DFT results

According to PBE0-D3(BJ)//ωB97X-D3(BJ), the gas-phase dissociative ionization e⁻ + BBr3(NCMe) → BBr3⁺ + MeCN + 2 e⁻ (NCMe: acetonitrile) (remark: not checked against measurements) has a thermodynamic threshold energy at 0 K of 10.75 eV.
At the HSE06 ΔSCF on r2SCAN+rVV10 geometries level, a surface Ge atom (bonded to 4 Ge; 1.4 Å below the surface's top heavy atom; one of 9 alike) of bare Ge(111), with adatoms and rest atoms (2×2) (remark: the real surface's full reconstruction is left out; a 3p hole stands in for the 3d one) shows a Ge 3d5/2 binding energy (referenced to the vacuum level, calibrated to one measured line) of 33.60 eV and a Ge 3d5/2 relative binding energy (substrate line set to zero) of -0.23 eV.
According to r2SCAN, an O vacancy holding one H in amorphous In-Ga-Zn oxide (In:Ga:Zn = 4:2:3) (charge 0, with H bonded to Ga at 1.69 Å, In at 1.91 Å, and 2.60 Å from the nearest O) (remark: a learned potential made the glass) has a Bader charge of H of -0.42 e.
According to HSE06, a sulfur substitutional on oxygen in monoclinic zirconium oxide (most stable configuration of each charge state) (remark: the supercell may bias an open shell's anisotropy; not checked against measurements) has a linear strain dependence of the formation energy under in-plane biaxial tension on (001), defect charge -1, Fermi level pinned at the valence band edge of -324 meV/% and a strain sensitivity of the charged-state formation energy at the VBM, q = -1, uniaxial tensile stress along [100], signed per unit tensile strain of -52 meV/%.